{"formula": "K2TaBr2Cl4", "sg": "C2/m", "xc": "r²SCAN+rVV10 shifted to the HSE06 gap", "n∞": 1.90, "optical dielectric constant": 3.62, "RI at 589 nm": 1.70, "birefringence Δn at long wavelengths": 0.096, "589 nm birefringence": 0.197, "absorption threshold for vertical transitions at α = 1 μm⁻¹ [eV]": 1.51}
{"formula": "MgGaF5", "sg": "P212121", "xc": "HSE", "theoretical bandgap energy [eV]": 8.12}
{"formula": "Pd-Pt-Cu compound PdPt2Cu6", "sg": "R-3m, #166", "xc": "r²SCAN", "real permittivity ε′ at 633 nm": -7.6, "ε2 at 633 nm": 21}
{"formula": "Ca6RuN5", "sg": "Cmcm", "xc": "r²SCAN shifted to the HSE06 gap", "refractive index na at 589 nm": 2.44, "refractive index along the b axis at 589 nm": 2.47, "refractive index n in the crystallographic c direction at λ = 589 nm": 2.45}
{"formula": "calcium zinc silicide (Ca3Zn9Si2)", "sg": "Immm, #71", "xc": "r²SCAN", "Im ε_inter at ħω = 3 eV": 14, "Im ε_inter at ħω = 5 eV": 5.3}
{"formula": "magnesium zinc sulfide (MgZn2S3)", "sg": "Cmc2_1, #36", "xc": "r²SCAN shifted to the HSE06 gap", "refractive index na at 589 nm": 2.24, "refractive index along the b axis at 589 nm": 2.24, "refractive index n in the crystallographic c direction at λ = 589 nm": 2.26}
{"formula": "Mg-Rh-Au compound Mg2RhAu", "sg": "P4/mmm, #123", "xc": "r²SCAN", "theoretical bandgap energy [eV]": 0.00}
{"formula": "Au-In-Sn compound Au3InSn", "sg": "Pmmn, #59", "xc": "r²SCAN", "Au 5d partial density of states at the Fermi level per eV per Au atom": 0.10, "In 5s partial density of states at the Fermi level per eV per In atom": 0.16, "In 5p partial density of states at the Fermi level per eV per In atom": 0.37, "Sn 5s partial density of states at the Fermi level per eV per Sn atom": 0.087, "Sn 5p partial density of states at the Fermi level per eV per Sn atom": 0.54}